{"formula": "CoSnO2", "sg": "P63/mmc", "xc": "HSE06", "calculated electronic band gap [eV]": 0.00}